α-cristobalite SiO₂(101) with a single-silanol density of 4.9 nm⁻², those unreacted O-H bonds that were held in place (4 per cell) around the step O-H* + Mo(NtBu)2(NMe2)2 → O-Mo(NtBu)2(NMe2)* + HNMe2, 1.6 nm² surface cell; finite-field PBEsol (remark: not checked against measurements; each bond is taken as a local mode); integrated molar absorption coefficient summed over their IR stretching bands (before the step, field normal to the surface): 24 km/mol